According to RPBE//rev-vdW-DF2, the reaction N2H4* → 2 NH2* on Mo(110) precovered with 1.7 PhEt per nm² (1.75 nm² cell, PhEt: ethylbenzene) (remark: the search may have missed a lower arrangement of the layer; any barrier to entering the layer is left out) has an energy of the transition state relative to the gas-phase reactant of -0.02 eV.